Computed values

crystal, symmetry, theory, result
C₂H₈Hg₃NSb₃Se₈, "Aem2, #39", r2SCAN+rVV10 shifted to the HSE06 gap, refractive index at 589 nm for light polarized along a 2.98; RI at 589 nm (along b) 2.88; c-axis refractive index at 589 nm 3.00
La-Pt-Au compound LaPtAu, "Imm2, #44", r²SCAN, mean La Bader volume 20.9 Å^3; mean Pt Bader volume 24.7 Å^3; mean Au Bader volume 24.5 Å^3
CuC₆O₆S₂F₄·6H₂O, "P1̄, #2", r2SCAN+rVV10, C44 6.9 GPa; C55 14.8 GPa; C66 9.3 GPa; C14 -6.9 GPa; C15 7.3 GPa; C16 -0.9 GPa
lithium tungsten bromide (LiWBr₆), "C2/m, #12", HSE, calculated minimum direct energy gap 1.39 eV